Calculated properties

At the HSE06 + SOC level, P for Si in plane 2 (site 1, with 1 Ti and 4 Si as neighbours) at a contact of amorphous Ti0.50Si0.50 on Si, sample 7 shows a ΔE_seg (bulk reference) of -0.52 eV and an electron barrier height shift of -0.220 eV.
According to r2SCAN (our DFT code, on VASP's structure, k points: 4, spin orbit: False), In for Si in plane 3 (site 1, with 4 Si as neighbours) at a contact of amorphous Ti0.33Si0.67 on Si, sample 2 has a ΔE_seg (bulk reference) of -0.4 eV and an electron barrier height shift of 0.200 eV.
According to the mean of r2SCAN and BEEF-vdW, oxygen on Hf(0001) at +2% strain has an oxygen adsorption energy (θ = 1/4 ML) of -6.29 eV, a differential O adsorption energy from 1/4 to 1/2 ML of -6.12 eV, a differential O adsorption energy from 1/2 to 1 ML of -5.40 eV, a ΔWF at 1/4 ML coverage of -0.30 eV, a perpendicular O vibrational frequency at 1/4 ML of 424 cm-1 and an energy change on swapping the surface and subsurface layers under oxygen of 0.00 eV/atom.
At the HSE06 + SOC level, B for Si in plane 3 (site 1, with 4 Si as neighbours) at a contact of amorphous Ti0.50Si0.50 on Si, sample 14 shows a ΔE_seg (bulk reference) of -0.68 eV and an electron barrier height shift of 0.425 eV.
According to r2SCAN (CP2K, on a learned potential's structure, mesh ang: 28, transmission mesh ang: 130), Ru (11-21) GB with S_i (site 1) + O_i (site 3) has a specific resistance of 0.979 fΩ m².
According to PET-MAD (a learned potential), As migration along Se–O–Si⁴⁺ (Se on a Si³⁺ site) at the Si(110)/SiO2 interface (model A, across bridge 6, Si–O–Si angle 131°) has a reaction energy ΔE for the diffusion step of -1.02 eV and a migration energy of 0 eV.
At the r2SCAN level, a Σ3 twist (110) grain boundary in Cu with O in hole 2 shows a grain-boundary free volume of 0.492 Å and a specific resistance of 0.621 fΩ m².
According to the mean of r2SCAN and BEEF-vdW, O adsorbed on monolayer Pd on Rh(111) under +1% strain has an oxygen adsorption energy (θ = 1/4 ML) of -1.02 eV and an energy change on swapping the surface and subsurface layers under oxygen of -0.14 eV/atom.